Simulation summary

* the gas-phase dissociation SiF2(OSiMe3)⁺ (rearranged) → SiF(OSiMe3)⁺ + F: ωB97M-V//ωB97X-D3(BJ) (remark: not checked against measurements) reaction energy for dissociation at 0 K 7.69 eV
* the gas-phase reaction Zn(iPr)Cl → ZnCl + iPr: r2SCAN-D4//PBE0-D3(BJ) (remark: the same calculation in ωB97M-V missed its lab check) bond dissociation enthalpy at 298 K 245.7 kJ/mol
* the gas-phase dissociative ionization e⁻ + RuH2(CO)2 → RuH2(CO)⁺ (rearranged) + CO + 2 e⁻: PBE0-D3(BJ)//ωB97X-D3(BJ) (remark: not checked against measurements; a ground state's spin is unsure) thermochemical threshold at 0 K 9.93 eV
* alpha-aluminum oxide, arsenic substitutional on oxygen, charge 0, spin 1/2, about C2 symmetry, nucleus: Al with 5 O at 1.76 to 2.17 Å and 1 As at 2.15 Å, 2.15 Å from the atom with the most spin, mean of 2 alike: PBEsol on HSE06 geometries ²⁷Al quadrupolar coupling constant -18.1 MHz, local spin population from Voronoi analysis 0.007 electrons
* molybdenum (Im3̄m, no. 229), freestanding 1.78 nm (110) film, 8 atomic layers, with 7.1 N atoms/nm² adsorbed in an ordered layer on the top face: r2SCAN meta-GGA (remark: this method missed its lab check on elements' work functions) electron work function W, mean of the top and bottom sides 5.06 eV
* gas-phase dissociative electron attachment e⁻ + GeMe3(Me-amd) → GeMe3 + Me-amd⁻, Me-amd: N,N'-dimethylacetamidinato: PBE0-D3(BJ)//ωB97X-D3(BJ) (remark: not checked against measurements) thermochemical threshold at 0 K 1.67 eV
* titanium at the Σ13 (510)[001] symmetric tilt boundary of face-centered cubic Cu, substituting for Cu 2.2 Å from the boundary plane, one solute atom per 0.98 nm²: r2SCAN meta-GGA (remark: this method missed its lab check) segregation energy relative to a substitutional site in bulk Cu (negative = favorable segregation) -0.18 eV
* SiH2(NEt2)2 adsorbed on bare Ir(111), coverage 0.63 per nm², intact: r2SCAN+rVV10 (remark: at best metastable, as a reacted form is lower in r2SCAN+rVV10) net charge of the adsorbed species by Bader partitioning 0.31 e, work function change upon adsorption -1.14 eV
* α-cristobalite SiO₂(101) slab with single (Q3) silanols at a coverage of 4.9 nm⁻², Cl atom (bonded to B) of intact adsorbed BCl3, coverage 0.61 per nm²: PBEsol ΔSCF on r2SCAN+rVV10 geometries (remark: its lab check passed, but had no case like this) Cl 2p3/2 binding energy (referenced to the vacuum level of the adsorbate-free surface, calibrated to one measured line) 204.80 eV
* Si(100)-(2×1), with one OH and one H on each dimer, and every OH on the same side of the row, reaction O-H* + BCl3 → O-BCl2* + HCl (first ligand exchange), 1.18 nm² cell: r2SCAN+rVV10 outward dipole change Δμ per cell (TS − initial surface) -0.44 e Å, Hirshfeld partial charge of the reacting O at the TS -0.17 e, Hirshfeld partial charge of the reacting H at the TS 0.11 e, Hirshfeld partial charge of the reacting B at the TS 0.20 e, Hirshfeld partial charge of the reacting Cl at the TS -0.19 e, difference in surface-normal dipole per cell, reacted surface without any gaseous product minus the step's starting surface (positive towards the vacuum) -0.22 e Å
* tantalum (Im3̄m, no. 229), in biaxial tension in (111), equal strains in the plane, free along its normal: r2SCAN meta-GGA εzz at εxx = εyy = 0.8% -0.8 %, εzz at εxx = εyy = 2% -2.1 %, εzz at εxx = εyy = 4% -4.5 %, εzz at εxx = εyy = 6% -6.2 %
* N-substituted t-phase ZrO₂ (space group P42/nmc), 3.12% of anion sites N, 1.56% of O sites vacant for charge compensation, clamped to the polar phase's (001) plane at +2% biaxial strain, in its own lowest orientation, Zr32O61N2 cell: DFT (PBEsol) (remark: not checked against measurements; the tetragonal cell is distorted, and is tetragonal only on average) average high-frequency dielectric constant ε∞ 5.32
* hydroxylated monoclinic ZrO2(-111), with 4.5 bridging OH per nm², reaction C4H9S* → C4H8 + S* + H* at a full inhibitor layer of butanethiol (bound by BuSH + OH* → C4H9S* + H2O; 3.0 per nm²), 1.33 nm² cell: transition-state theory on optB88-vdW//r2SCAN+rVV10 (remark: r2SCAN+rVV10 missed its lab check on layers' densities and losses; the loss may only thin the layer; with estimated vibrations) log₁₀ of the net reaction rate per surface site (s⁻¹) at 150 °C, side reactions ignored -12.9, log₁₀ of the net reaction rate per surface site (s⁻¹) at 250 °C, side reactions ignored -7.9, log₁₀ of the net reaction rate per surface site (s⁻¹) at 350 °C, side reactions ignored -4.5, log₁₀ of the net reaction rate per surface site (s⁻¹) at 450 °C, side reactions ignored -2.1
* amorphous ternary oxide containing gallium and zinc in a mole ratio of 2 to 1, O atom (bonded to 2 Ga and 1 Zn; 3.20 Å from the defect) at an O vacancy holding two H (charge +2; as one H on metal and a hydroxyl; the missing O was bonded to 3 Ga; nearest metals Ga at 1.6 Å, Ga at 2.0 Å, Ga at 2.3 Å, Zn at 3.1 Å and Ga at 3.2 Å): HSE06 on r2SCAN geometries (remark: such values missed their lab check; a learned potential made the glass) ¹⁷O NMR quadrupolar coupling parameter C_Q 6.29 MHz
* indium gallium zinc oxide (R3m, no. 160), scandium substitutional on zinc, ordered model, charge +1, no free-carrier scattering, 1e20 defects/cm³, averaged over directions: PBEsol (partly with r2SCAN force constants) + T-matrix and Boltzmann transport (remark: the same calculation in r2SCAN missed its lab check on dopants that give free carriers; the real, disordered material conducts heat much less well) lattice thermal conductivity at 300 K with defect scattering from the mass difference only 22.8 W/m-K
* ruthenium aluminide (Pm3̄m, no. 221), gallium replacing ruthenium at the fault corresponding to the peak of the [001](110) GSFE curve: r2SCAN meta-GGA (remark: this method probably overstates the magnetism) μ(Ga) at the nearest site to the fault plane 0.00 μ_B, local magnetic moment on Ga in the bulk-like region away from the fault 0.00 μ_B
* rutile polymorph of TiO₂, (101) film strained 50% of the way to the lattice of MoO2, space group P1, the ideal rutile cell's axes: PBEsol on r2SCAN+rVV10 geometries (remark: this method missed its lab check; its symmetry isn't settled) aa component of the electronic dielectric tensor 6.88, b-axis optical permittivity 7.05, high-frequency relative permittivity parallel to the c axis 8.71
* polar o-HfO₂ with 12.5% of the cations replaced by B and 3.12% of the O sites left vacant as compensation, stress-free, one quasi-random Hf28B4O62 cell: r2SCAN meta-GGA (remark: not checked against measurements) a-axis lattice constant 5.232 Å, b-axis length 5.093 Å, c lattice parameter 5.005 Å
* polar orthorhombic (Pca21) ZrO₂ with Al on 12.5% of the cation sites and Ta on 12.5% of the cation sites, stress-free, one quasi-random Zr24Al4Ta4O64 cell, single domain, axis 1 the long one and 3 along the polarization as counted from fluorite: r2SCAN+rVV10 e33^clamped-ion 0.53 C/m², e33 (internal-strain contribution) -2.37 C/m², clamped-ion elastic constant C33 446 GPa
* clean (100)-oriented TiC surface, reaction BuSH → SBu* + H* (by S-H scission; BuSH = butanethiol), 1.21 nm² cell, gas at 10 Pa: transition-state theory on rev-vdW-DF2//r2SCAN+rVV10 (remark: this method missed its lab check on sticking probabilities) Arrhenius activation energy for reaction from the adsorbed state (250 °C) 0.22 eV, log10 of the forward rate constant from the adsorbed state (s⁻¹) at 250 °C 10.5, log kb (base 10, backward reaction, s⁻¹) at 250 °C 5.2, base-10 logarithm of the per-site forward rate in s⁻¹ at 250 °C, assuming no reverse reaction 4.4
* pristine Ru(0001), reaction [C2H5O]* + Ru(tmm)(CO)3 → [C2H5O]Ru(tmm)(CO)2* + CO (Ru(tmm)(CO)3 = tricarbonyl(trimethylenemethane)ruthenium) at a full inhibitor layer of ethanol (bound by EtOH → C2H5O* + ½ H2; 5.7 per nm²), less one molecule per cell,, 1.57 nm² cell, gas at 10 Pa: transition-state theory on rev-vdW-DF2//r2SCAN+rVV10 (remark: not checked against measurements; from a constrained structure, not a true saddle; the top may be a constrained point on the way into the layer; with estimated vibrations) log₁₀ of the net reaction rate per surface site (s⁻¹) at 150 °C, side reactions ignored -5.5, log₁₀ of the net reaction rate per surface site (s⁻¹) at 250 °C, side reactions ignored -4.8, log₁₀ of the net reaction rate per surface site (s⁻¹) at 350 °C, side reactions ignored -4.2
* an isolated pair of neutral F and Sb atoms, lowest electronic state found, head-on collision, by centre-of-mass energy: scalar-relativistic PBE0 (remark: not checked against measurements) r_min at 1000 eV 0.4853 Å, r_min at 3000 eV 0.3171 Å
* Si–Si bond cleavage by aqueous F⁻ at the (100)-like SiHF-Si edge site of the H-terminated Si10 cage cluster, 3 further explicit waters, etchant at 1 mol/L, associative path: LC-ωPBE-D3(BJ)/SMD//B3LYP-D4 (remark: this method missed its lab check; B3LYP-D4 and ωB97M-V disagree, so the saddle may be misplaced) activation free energy at 25 °C (largest rise from the reactants or any earlier minimum) 78.9 kJ/mol, log10 of the pseudo-first-order Eyring rate constant per bond in s⁻¹ at 25 °C and 1 mol/L etchant -1.0
* β-Si3N4(0001) with 6.0 NH2 and 6.0 NH per nm², band of the antisymmetric N-H stretch of weakly hydrogen-bonded NH2 bonded to Si (one mode per cell) at the reacting site after the step N-H* + SiMe3Cl → N-SiMe3* + HCl, 1.5 nm² cell: r2SCAN+rVV10 (remark: not checked against measurements; the product may have lower forms) IR intensity per cell from the dynamic dipole normal to the surface 14 km/mol
* hydrogen interstitial defect in amorphous In-Ga-Zn oxide of metal composition In:Ga:Zn = 1:2:1, mean over O sites bonded to 2 In + 1 Zn: r2SCAN meta-GGA (remark: a learned potential made the glass; not checked against measurements) relative site energy versus the average O site (q = +1) -0.32 eV
* wurtzite Al₀.₇₅Sc₀.₂₅N containing 8.33 at.% lanthanum relative to total cations, (0001) film at +2% biaxial strain, one quasi-random Al32Sc12La4N48 cell, lowest unconstrained path found for polarization reversal in 48 formula units: r2SCAN+rVV10 V‡ per cation site 24.40 Å^3, ratio of lattice constants c/a at the transition state 1.488, calculated band gap (at the transition state) 2.67 eV
* isolated neutral O–Ga atom pair, lowest electronic state found, relative to the separate atoms: scalar-relativistic LDA (remark: not checked against measurements) pair interaction energy at an interatomic distance of 0.9 Å 53.01 eV, pair interaction energy at an interatomic distance of 1 Å 28.67 eV, pair interaction energy at an interatomic distance of 1.1 Å 13.59 eV, pair interaction energy at an interatomic distance of 1.2 Å 4.525 eV, pair interaction energy at an interatomic distance of 1.3 Å -0.725 eV, pair interaction energy at an interatomic distance of 1.4 Å -3.605 eV
* the gas-phase dissociative electron attachment e⁻ + CrO2(OH) → CrO2 + OH⁻: r2SCAN-D4//ωB97X-D3(BJ) (remark: not checked against measurements; the double hybrid and the other functionals disagree) thermochemical threshold at 0 K 2.77 eV
* surface reaction CH₃C(CH)(CH₃)N(a) → CH₃C(CH)CH₃(a) + N(a) on the Si termination of hexagonal MoSi₂(101̄1): harmonic transition-state theory on r2SCAN+rVV10//rev-vdW-DF2 (remark: the same calculation in rev-vdW-DF2 missed its lab check on barriers) log₁₀ of the forward rate constant kf (s⁻¹) at 200 °C 3.4, log₁₀ of the forward rate constant kf (s⁻¹) at 300 °C 5.2, log₁₀ of the forward rate constant kf (s⁻¹) at 400 °C 6.5, log10 of the reverse rate coefficient in s⁻¹ per surface site at 300 °C, for unit coverages of the reacting species 8.5
* an isolated pair of neutral Pd and Tl atoms, lowest electronic state found, spin-unrestricted: scalar-relativistic r2SCAN total spin squared ⟨S²⟩ at an interatomic distance of 0.4 Å 0.76, total spin squared ⟨S²⟩ at an interatomic distance of 0.45 Å 0.76, total spin squared ⟨S²⟩ at an interatomic distance of 0.5 Å 1.76, total spin squared ⟨S²⟩ at an interatomic distance of 0.6 Å 0.75, total spin squared ⟨S²⟩ at an interatomic distance of 0.7 Å 0.76, total spin squared ⟨S²⟩ at an interatomic distance of 0.8 Å 0.76
* an extra Ba atom in hydrogenated amorphous silicon carbonitride (SiCN:H) with 39% H, Fermi level at mid-gap: DD-PBE0 on r2SCAN geometries (remark: not checked against measurements; the glass is a bond-switching model; no lower charge was tried) stable charge state q 0.00 e
* vacuum-separated Hf₀.₅Zr₀.₅O₂ (100) slab containing 5 cation layers and constructed from the monoclinic structure (space group P21/c), Hf and Zr in alternate planes, bare: one-shot HSE06 on r2SCAN+rVV10 orbitals and geometries (remark: not checked against measurements) surface energy γ (mean of both faces) 1.94 J/m², ΔE vs. bulk monoclinic (P21/c) 663.0 meV per cation